Simulation summary

At the r2SCAN+rVV10 level, Sr2CaPd3Bi4 (space group P-4m2) shows a closest Pd–Bi contact distance of 2.72 angstrom, a closest Ca–Bi contact distance of 3.03 angstrom and a closest Sr–Bi contact distance of 3.57 angstrom.

At the r2SCAN meta-GGA level, Sc2Y5 (space group C2/c, monoclinic) shows a closest Y–Sc contact distance of 3.41 angstrom.

At the r2SCAN meta-GGA level, TiTbSi (space group P4/nmm, tetragonal) shows a closest Ti–Si contact distance of 2.70 angstrom and a closest Tb–Si contact distance of 2.98 angstrom.

At the r2SCAN+U level, CaTi2O4 (space group I41/a) shows a closest Ti–O contact distance of 2.01 angstrom and a closest Ca–O contact distance of 2.20 angstrom.

According to r2SCAN meta-GGA, IrNi3Y2Si4 (space group P-4m2, tetragonal) has a closest Ni–Si contact distance of 2.30 angstrom, a closest Ir–Si contact distance of 2.38 angstrom and a closest Y–Ni contact distance of 3.00 angstrom.

According to r2SCAN meta-GGA, SnCo2La5 (space group I4/mcm, tetragonal) has a closest La–Co contact distance of 2.94 angstrom and a closest La–Sn contact distance of 3.45 angstrom.

At the r2SCAN meta-GGA level, YCm4N5 (space group I4/m, tetragonal) shows a closest Y–N contact distance of 2.47 angstrom and a Cm–N nearest-neighbor distance of 2.50 angstrom.

According to r2SCAN meta-GGA, CuNiNb2 (space group P4/mmm, tetragonal) has a NN Nb–Nb separation of 2.73 angstrom and a closest Ni–Cu contact distance of 2.73 angstrom.

At the r2SCAN meta-GGA level, Fe2Nd2O3Se2 (space group I4/mmm, tetragonal) shows a closest Fe–O contact distance of 2.01 angstrom, a closest Nd–O contact distance of 2.34 angstrom and a closest Fe–Se contact distance of 2.71 angstrom.

According to r2SCAN+rVV10, GaCdBr5 (space group C2/c, monoclinic) has a closest Ga–Br contact distance of 2.33 angstrom and a closest Cd–Br contact distance of 2.66 angstrom.

At the r2SCAN+rVV10 level, LaSBr (space group P21/c) shows a closest La–S contact distance of 2.84 angstrom and a closest La–Br contact distance of 3.06 angstrom.

At the r2SCAN+rVV10 level, K2Pd2NpSe4 (space group C2/m) shows a closest Pd–Se contact distance of 2.49 angstrom, a closest Np–Se contact distance of 2.84 angstrom and a closest K–Se contact distance of 3.32 angstrom.

At the r2SCAN meta-GGA level, TbY4N5 (space group I4/mmm) shows a closest Y–N contact distance of 2.44 angstrom and a closest Tb–N contact distance of 2.45 angstrom.

At the r2SCAN+rVV10 level, Ag3YbCl6 (space group P-1, triclinic) shows a closest Ag–Cl contact distance of 2.60 angstrom and a closest Yb–Cl contact distance of 2.61 angstrom.

According to r2SCAN meta-GGA, Mg14VGa (space group Amm2) has a closest Mg–V contact distance of 3.00 angstrom, a closest Mg–Ga contact distance of 3.01 angstrom and a NN Mg–Mg separation of 3.05 angstrom.

According to r2SCAN meta-GGA, Cs2CePd3F12 (space group R-3m) has a closest Pd–F contact distance of 1.98 angstrom, a closest Ce–F contact distance of 2.16 angstrom and a closest Cs–F contact distance of 3.16 angstrom.

According to r2SCAN meta-GGA, Au2Pd9Sb (space group P4/mmm, tetragonal) has a closest Pd–Au contact distance of 2.78 angstrom, a NN Pd–Pd separation of 2.78 angstrom and a closest Pd–Sb contact distance of 2.78 angstrom.

At the r2SCAN meta-GGA level, Ir5CoV4 (space group P4/mmm, tetragonal) shows a closest Co–Ir contact distance of 2.62 angstrom and a closest V–Ir contact distance of 2.63 angstrom.

At the r2SCAN meta-GGA level, AlZn2Pt4Y (space group R-3m, rhombohedral) shows a closest Pt–Al contact distance of 2.44 angstrom, a closest Pt–Zn contact distance of 2.54 angstrom and a closest Y–Pt contact distance of 2.98 angstrom.

At the r2SCAN meta-GGA level, AgCa (space group Pnma, orthorhombic) shows a NN Ag–Ag separation of 2.85 angstrom and a closest Ca–Ag contact distance of 3.16 angstrom.

According to r2SCAN+rVV10, Cs4TeSe (space group P4/mmm, tetragonal) has a closest Cs–Se contact distance of 3.66 angstrom and a closest Cs–Te contact distance of 3.79 angstrom.

At the r2SCAN+rVV10 level, GdHCl (space group R-3m, rhombohedral) shows a closest Gd–H contact distance of 2.23 angstrom and a closest Gd–Cl contact distance of 2.78 angstrom.

At the r2SCAN meta-GGA level, Ir2MgB2 (space group Fddd, orthorhombic) shows a closest Ir–B contact distance of 2.05 angstrom and a closest Mg–Ir contact distance of 2.97 angstrom.

According to r2SCAN meta-GGA, CaRuBO5 (space group C2/c) has a closest B–O contact distance of 1.48 angstrom, a closest Ru–O contact distance of 1.85 angstrom and a closest Ca–O contact distance of 2.24 angstrom.